First-principles data

When PaY2Tl2S6 [#12] is calculated with r2SCAN+rVV10, the DOS effective mass md* of the conduction band is 2.3 m_e, the effective density of states in the conduction band at room temperature is 8.8e+19 cm^-3, the gap to the next-higher conduction band in the same spin channel is 0.04 eV, the energy offset to the CBM of the other spin channel is 0.14 eV, the hole effective mass mh* is 41 m_e and the valence-band density-of-states effective mass is 11 m_e.
We ran r²SCAN on SrSc2O4 [Pnma] and found that its DOS effective mass md* of the conduction band is 0.99 m_e, its effective density of states in the conduction band at room temperature is 2.5e+19 cm^-3, its energy separation to the next conduction band is 0.25 eV, its hole effective mass mh* is 2.4 m_e, its valence-band density-of-states effective mass is 3.8 m_e and its effective valence band density of states (300 K) is 1.8e+20 cm^-3.
We ran r²SCAN on Sr2BiAlO6 [Fm-3m] and found that its DOS effective mass md* of the conduction band is 0.22 m_e, its effective density of states in the conduction band at room temperature is 2.7e+18 cm^-3, its energy separation to the next conduction band is 4.93 eV, its hole effective mass mh* is 1.8 m_e, its valence-band density-of-states effective mass is 5.1 m_e and its effective valence band density of states (300 K) is 2.9e+20 cm^-3.
We ran r²SCAN on Sc2NpO6 [P42/mnm] and found that its DOS effective mass md* of the conduction band is 19 m_e, its effective density of states in the conduction band at room temperature is 2e+21 cm^-3, its gap to the next-higher conduction band in the same spin channel is 0.00 eV, its valence-band density-of-states effective mass is 30 m_e, its effective valence band density of states (300 K) is 4.2e+21 cm^-3 and its E(VB) − E(VB−1) in the spin channel of the valence-band maximum is 0.00 eV.
We ran r2SCAN+rVV10 on C10H20Br2GeS4 [P2/c] and found that its DOS effective mass md* of the conduction band is 1.3 m_e, its effective density of states in the conduction band at room temperature is 3.9e+19 cm^-3, its energy separation to the next conduction band is 0.00 eV, its hole effective mass mh* is 2.0 m_e, its valence-band density-of-states effective mass is 2.3 m_e and its effective valence band density of states (300 K) is 8.8e+19 cm^-3.
When AlScBa2Te5 [#36] is calculated with r2SCAN+rVV10, the DOS effective mass md* of the conduction band is 0.68 m_e, the effective density of states in the conduction band at room temperature is 1.4e+19 cm^-3, the energy separation to the next conduction band is 0.17 eV, the hole effective mass mh* is 0.88 m_e, the valence-band density-of-states effective mass is 1.1 m_e and the effective valence band density of states (300 K) is 2.9e+19 cm^-3.
When C17H16N4O2 [#2] is calculated with r2SCAN+rVV10, the DOS effective mass md* of the conduction band is 2.1 m_e, the effective density of states in the conduction band at room temperature is 7.9e+19 cm^-3, the energy separation to the next conduction band is 0.01 eV, the hole effective mass mh* is 2.9 m_e, the valence-band density-of-states effective mass is 5.5 m_e and the effective valence band density of states (300 K) is 3.2e+20 cm^-3.
We ran r²SCAN on SmH3 [#165] and found that its DOS effective mass md* of the conduction band is 0.45 m_e, its effective density of states in the conduction band at room temperature is 7.7e+18 cm^-3, its energy separation to the next conduction band is 1.20 eV, its hole effective mass mh* is 0.35 m_e, its valence-band density-of-states effective mass is 0.35 m_e and its effective valence band density of states (300 K) is 5.1e+18 cm^-3.
When NaSr2TcH6 [Fm-3m] is calculated with r²SCAN, the DOS effective mass md* of the conduction band is 2.0 m_e, the effective density of states in the conduction band at room temperature is 6.8e+19 cm^-3, the energy separation to the next conduction band is 0.83 eV, the hole effective mass mh* is 11 m_e, the valence-band density-of-states effective mass is 34 m_e and the effective valence band density of states (300 K) is 4.9e+21 cm^-3.
We ran r²SCAN on Sr4PdIr2O9 [P1] and found that its DOS effective mass md* of the conduction band is 17 m_e, its effective density of states in the conduction band at room temperature is 1.7e+21 cm^-3, its energy separation to the next conduction band is 0.00 eV, its hole effective mass mh* is 12 m_e, its valence-band density-of-states effective mass is 8.4 m_e and its effective valence band density of states (300 K) is 6.1e+20 cm^-3.
We ran r2SCAN+rVV10 on C7H6CdN4S2 [#14] and found that its DOS effective mass md* of the conduction band is 13 m_e, its effective density of states in the conduction band at room temperature is 1.1e+21 cm^-3, its energy separation to the next conduction band is 0.00 eV, its hole effective mass mh* is 11 m_e, its valence-band density-of-states effective mass is 7.9 m_e and its effective valence band density of states (300 K) is 5.6e+20 cm^-3.
When LuRb3P2 [#72] is calculated with r2SCAN+rVV10, the DOS effective mass md* of the conduction band is 0.39 m_e, the effective density of states in the conduction band at room temperature is 6.1e+18 cm^-3, the energy separation to the next conduction band is 0.77 eV, the hole effective mass mh* is 0.93 m_e, the valence-band density-of-states effective mass is 1.2 m_e and the effective valence band density of states (300 K) is 3.5e+19 cm^-3.
When Pu3CaCs2O12 [#2] is calculated with r²SCAN, the DOS effective mass md* of the conduction band is 4.9 m_e, the effective density of states in the conduction band at room temperature is 2.7e+20 cm^-3, the gap to the next-higher conduction band in the same spin channel is 0.17 eV, the energy offset to the CBM of the other spin channel is 0.07 eV, the hole effective mass mh* is 14 m_e and the valence-band density-of-states effective mass is 6.8 m_e.
We ran r²SCAN on ZnAg3Na3Cl8 [#166] and found that its DOS effective mass md* of the conduction band is 0.39 m_e, its effective density of states in the conduction band at room temperature is 6.1e+18 cm^-3, its energy separation to the next conduction band is 1.07 eV, its hole effective mass mh* is 3.8 m_e, its valence-band density-of-states effective mass is 8.7 m_e and its effective valence band density of states (300 K) is 6.4e+20 cm^-3.
We ran r²SCAN on Rb3Na2NpO6 [C2/m] and found that its DOS effective mass md* of the conduction band is 44 m_e, its effective density of states in the conduction band at room temperature is 7.3e+21 cm^-3, its energy separation to the next conduction band is 0.87 eV, its hole effective mass mh* is 4.9 m_e, its valence-band density-of-states effective mass is 10 m_e and its effective valence band density of states (300 K) is 8.5e+20 cm^-3.
When CdZnGe2P4 [I-4] is calculated with r²SCAN, the DOS effective mass md* of the conduction band is 0.43 m_e, the effective density of states in the conduction band at room temperature is 7.2e+18 cm^-3, the energy separation to the next conduction band is 0.30 eV, the hole effective mass mh* is 0.46 m_e, the valence-band density-of-states effective mass is 0.75 m_e and the effective valence band density of states (300 K) is 1.6e+19 cm^-3.